Computed values

With hybrid DFT (HSE06), we obtain for the CdIn₄As₄Se(112̄0) surface (R3m) (8.6 Å thick film) an E_surf of 0.48 J m-2.
Calculations on the (001) surface of ScCu2Si (Cmcm) (9.5 Å film) with HISS (remark: doubtful: it includes the strain energy of another functional's geometry) yield an E_surf of 1.58 J m-2.
With OFR2, we obtain for the In₂HfCl₂Br₄(001) surface (C2/m) (17.9 Å thick film) (remark: doubtful: it includes the strain energy of another functional's geometry) an E_surf of 0.05 J m-2.
With DFT (r2SCAN), we obtain for the ScTi₂Co₃(101) surface (P4/mmm) (11.3 Å thick film) (remark: doubtful) an E_surf of 2.47 J m-2.